At the SCAN level, ReMoSe4 [P21/m, no. 11] (remark: doubtful: it includes the strain energy of another functional's geometry) shows a formation energy per atom of -0.41 eV/atom.
According to PBE, Ga5AsSb4 [I-4, no. 82] (remark: doubtful: it includes the strain energy of another functional's geometry) has a formation energy per atom of -0.18 eV/atom.
According to PBE+U, Li5CrF8 [R-3m, no. 166] has a formation energy per atom of -3.17 eV/atom.
According to r²SCAN, Y3Sc4N7 [R-3m, no. 166] (R-3m-type order, 43% pairs of dissimilar atoms) has a formation energy per atom of -2.05 eV/atom.
At the PBEsol level, HfVO4 [P-4m2, no. 115] shows a formation energy per atom of -2.76 eV/atom.
At the PBEsol level, Pd2GeSi [P21/m, no. 11] shows a formation energy per atom of -0.56 eV/atom.
According to rSCAN, InAlP2 [P3m1] has a formation energy per atom of -0.53 eV/atom.
According to SevenNet-l3i5 (machine-learned potential), Ba2ZrHfO6 [P4/mmm, no. 123] has a formation energy per atom of -3.31 eV/atom.
According to PET-OMat-S (machine-learned potential), ReSSe [P63mc, no. 186] (remark: doubtful: it includes the strain energy of another functional's geometry) has a formation energy per atom of -0.17 eV/atom.
At the rev-vdW-DF2 level, Pb2HgH6 [I4/mmm] shows a formation energy per atom of 0.51 eV/atom.
At the PBE level, AlPb2PS6 [Fm-3m] (remark: doubtful: it includes the strain energy of another functional's geometry) shows a formation energy per atom of -0.15 eV/atom.
At the PBEsol level, Sc2AlGaN4 [Pmmm, no. 47] shows a formation energy per atom of -1.30 eV/atom.